Simulation summary

At the r²SCAN+rVV10 level, CO2 adsorbed on hydroxylated monoclinic HfO2(-111), with 2.3 terminal OH, 2.3 bridging OH and 2.3 H2O per nm² (coverage 0.76 per nm², intact) shows a shortest interfacial O-Hf bond, adsorbate O to substrate Hf of 2.12 Å, a shortest interfacial C-O bond, adsorbate C to substrate O of 1.38 Å, a shortest O-H···O hydrogen bond length, from surface H to acceptor O of 1.67 Å and a largest change in C–O bond distance upon adsorption of 0.122 Å.